Computed values

Y2BeZn2Si (P3m1) by r2SCAN → calculated E_gap 0.00 eV
LiRaF3 (Pm-3m), carriers: electrons by PBEsol, with the gap widened to HSE06's → optical dielectric constant ε_∞ with the gap opened to match HSE06 2.5, ε_static (E_g widened to the HSE06 value) 14.6
Be2VN3 (Cmc21) by evGW0 from r²SCAN → minimum direct band gap (evGW0) 3.34 eV
NaZrMnH6 (P4/nmm) by r2SCAN → volume per atom 8.6 Å^3/atom
BaPd2P2 (P4/mmm) by r2SCAN → E_form -0.90 eV atom⁻¹
NaOH·H2O (Pc) by rev-vdW-DF2, at 0 K, by one route → spontaneous polarization 18.0 μC/cm²
Hg2ZnI2Br4 (C222) by r²SCAN+rVV10 → volume per atom 34.4 Å^3/atom
TlPbSeBr (P4/mmm) by optB86b-vdW → net magnetic moment μ 0.00 μB/atom
LiMgBN2 (I-4m2) by r²SCAN, of the electrons alone, at long wavelengths → RI 1.731, birefringence magnitude 0.226
Sc3Zr2S4 (P-3m1) by PBEsol → phonon-limited electrical resistivity at room temperature in the lowest-resistivity direction 41.01 uOhm cm, resistivity anisotropy ρ_max/ρ_min 1.14, ρ_ph(77 K) from Ziman's resistivity formula 6.40 uOhm cm, phonon-limited temperature coefficient of resistivity α (300 K) 0.37 % per K, Drude transport lifetime τ_tr at room temperature 5.8 fs, ħω_p (PBEsol) 4.33 eV
LiMg3Al3Si2 (P-62m) by a learned potential, which relaxed it where DFT didn't → equilibrium volume predicted by a machine-learned interatomic potential 17.51 Å^3/atom, formation energy of the structure optimised solely with a machine-learnt potential -0.030 eV atom⁻¹, energy above the convex hull after relaxation with a machine-learned potential alone 138 meV per atom
Cs4RbAu2Cl3 (Amm2) by r²SCAN+rVV10 → volume per atom 34.3 Å^3/atom
CeNCl (P4/nmm) by HSE06 → calculated E_gap 2.46 eV
KSr2Ca2Ta3S12 (I-42d) by r²SCAN with independent particles and HSE06's gap, at 589 nm → refractive-index anisotropy Δn at 589 nm (when below the direct energy gap) 0.051, refractive index at 589 nm (for photon energies below the direct gap) 2.29
NaSrPt2H6 (P4/mmm) by r2SCAN → electrical resistivity at 300 K 11.2 uOhm cm
RbCu3Br4 (I222) by r²SCAN+rVV10 → crystal density 4.55 g cm⁻³, energy relative to competing phases 48 meV per atom, cohesion energy 3.11 eV atom⁻¹
NaLiHgS2 (P3m1) by r²SCAN, averaged at 300 K → ⟨m_h*⟩ 1.65 mₑ
K2S2 (P-62m) by HSE06 → calculated E_g^dir 2.95 eV
Ca4MgHg5 (P4/mmm) by r2SCAN → crystal density 7.81 g cm⁻³, energy relative to competing phases 15 meV per atom, cohesion energy 1.77 eV atom⁻¹, electronic DOS g(E_F) 0.51 per eV per atom
Pd2HgTl (Fm-3m) by PBEsol → E_form -0.19 eV atom⁻¹
InSeI (Pnma) by r2SCAN → CBM effective mass 0.23 mₑ
PSBr (Pbcm) by the Bethe-Salpeter equation (on r²SCAN's bands) → lowest singlet exciton binding energy from the Bethe–Salpeter equation 0.592 eV, E(first bright exciton) − E(S_1) 21 meV, total oscillator strength f_tot of the first bright exciton 1.19 per nm³, first bright exciton's oscillator strength in its most strongly absorbed polarisation 3.6 per nm³, exciton singlet–triplet splitting 357.6 meV
Nb5B3C (Cmcm) by PBEsol, quasi-harmonic to first order → direction-averaged linear CTE at room temperature from PBEsol 4.9 10⁻⁶/K, mean linear CTE (300–1000 K, PBEsol) 6.0 10⁻⁶/K, average Grüneisen parameter at room temperature (PBEsol) 1.45, (∂P/∂T)_V at room temperature from PBEsol 3.83 MPa/K
TiWOs (I4mm) by r2SCAN → crystal density 15.44 g cm⁻³, energy relative to competing phases 257 meV per atom, cohesion energy 7.20 eV atom⁻¹, electronic DOS g(E_F) 0.59 per eV per atom